BiTeS (C2/m), (001) surface, 22.5 Å film
functional: PBEsol
remark: doubtful: the gap is so narrow that the bands may be crossed or inverted
calculated E_gap: 0.1 eV

NiRh2Cs2S4 (No. 69)
functional: r²SCAN
remark: doubtful
Hill-averaged shear modulus G_H: 7.24 GPa
isotropic Young's modulus in the Voigt–Reuss–Hill (VRH) scheme: 19.88 GPa
Poisson's ratio ν_H in the Hill approximation: 0.374
polycrystalline longitudinal sound velocity: 2.758 km/s
polycrystalline transverse sound velocity: 1.238 km/s
elastic Debye temperature θ_D: 140.8 K

Al2CuPd (No. 225), (110) face, slab thickness = 12.7 Å
functional: r²SCAN
DOS near E_F (about ±0.2 eV): 0.279 states/eV per atom

Ir3Mn (No. 221)
functional: HSE06
calculated E_gap: 0.0 eV

VS2N3Cl2 (No. 2), P substitutional on N (next to 1 S and 1 V), with 16.7% phosphorus
functional: TM
net spin magnetic moment per cell: 2 μ_B

HgAu2GeS4 (No. 31)
functional: PBEsol+D3
calculated E_gap: 0.8 eV

InTi2N (No. 166), (11-20) face, slab thickness = 7.7 Å
functional: PBEsol
E_surf: 1.9 J/m²

ZnRuZr2 (No. 123), (110) face, slab thickness = 9.2 Å
functional: PBEsol
DOS near E_F (about ±0.2 eV): 0.647 states/eV per atom

In2AgNaTe4 (No. 121), (100) face, slab thickness = 16.0 Å
functional: HSE06
electron affinity χ: 4.4 eV

CoZr2Ge (No. 26)
functional: MS-B86bl
DOS near E_F (about ±0.4 eV): 0.827 states/eV per atom

Al3BP2As2 (No. 25)
functional: r²SCAN
a-axis length: 3.743 Å
length of lattice vector b: 3.765 Å
cell length c: 10.97 Å

MgY2Pd3Al4 (P-4m2), neutral Pd vacancy (8-fold site), 40-atom cell, from the pure elements
functional: PET-OMAD-S (machine-learned potential)
defect formation energy: 2.5 eV

CrTi3ZrC5 (No. 160), neutral C vacancy (site 5 of 5), simulation box of 40 atoms
functional: r²SCAN
DOS near E_F (about ±0.4 eV): 0.284 states/eV per atom
spin polarization near the Fermi level: 31.58 %
net spin magnetic moment per cell: 7.145 μ_B
maximum local spin moment: 1.925 μ_B

In8TeS3Se4 (No. 6), neutral In vacancy (site 8 of 8), simulation box of 32 atoms
functional: N12
calculated largest E_g near the Fermi energy: 0.688 eV
calculated energy of the lowest unoccupied state relative to the highest occupied state: 0.000 eV

Zr6N2O (No. 58)
functional: MACE-MPA-0 (machine-learned potential)
mean atomic volume: 16 Å³ per atom

Al4AsSb3 (No. 156)
functional: PBEsol
remark: doubtful: the gap is so narrow that the bands may be inverted
harmonic mean of the directional hole effective masses: 0.210 m_0